Calculated properties

HSE06 gives Al-site P (P_Al) in sapphire (Al2O3) (charge -1, spin 1/2, about C3 symmetry, nucleus: Al with 6 O at 1.84 to 1.98 Å, 3.19 Å from the atom with the most spin, mean of 3 alike) (remark: the isotropic part lacks core polarization) a ²⁷Al Fermi contact coupling A_iso of 1.24 MHz and a b(²⁷Al) = (A∥ − A_iso)/2 of 0.66 MHz.
PBEsol on HSE06 geometries gives N-site C (C_N) in wurtzite AlN (charge +2, spin 1/2, about Cs symmetry, nucleus: Al with 4 N at 1.88 to 1.91 Å, 4.96 Å from the atom with the most spin, mean of 2 alike) (remark: this charge is never the stable one; the ground state is unsure; the isotropic part lacks core polarization) a ²⁷Al Fermi contact coupling A_iso of 6.92 MHz and a b(²⁷Al) = (A∥ − A_iso)/2 of 1.40 MHz.
r2SCAN on HSE06 geometries predicts that Hf-site Al paired with an O vacancy (Al_Hf–V_O) in m-HfO2 (charge 0, spin 1/2, on the O site with 3 Hf at a mean 2.08 Å, about C1 symmetry, nucleus: Al with 5 O at 1.84 to 2.05 Å, part of the defect, 4.31 Å from the atom with the most spin) (remark: the isotropic part lacks core polarization) has a ²⁷Al Fermi contact coupling A_iso of 38.7 MHz and a b(²⁷Al) = (A∥ − A_iso)/2 of 2.49 MHz.
HSE06 gives Zn-site Al paired with an In vacancy (Al_Zn–V_In) in ZnGaInO4 (space group P2/m, No. 10) (Ga and Zn ordered in rows, charge -1, spin 1/2, on the In site with 6 O at a mean 2.19 Å, about Cs symmetry, nucleus: Al with 4 O at 1.75 to 1.84 Å, part of the defect, 5.74 Å from the atom with the most spin) (remark: the isotropic part lacks core polarization) a ²⁷Al Fermi contact coupling A_iso of -0.01 MHz and a b(²⁷Al) = (A∥ − A_iso)/2 of 0.10 MHz.
HSE06 gives Ga-site Al paired with the O self-interstitial (Al_Ga–O_i) in beta-Ga2O3 (space group C2/m, No. 12) (charge -1, spin 1/2, on the Ga site with 6 O at a mean 2.00 Å, about C1 symmetry, nucleus: Al with 6 O at 1.81 to 2.02 Å, part of the defect, 3.47 Å from the atom with the most spin) (remark: this charge is never the stable one; the isotropic part lacks core polarization) a ²⁷Al Fermi contact coupling A_iso of -2.68 MHz and a b(²⁷Al) = (A∥ − A_iso)/2 of 0.96 MHz.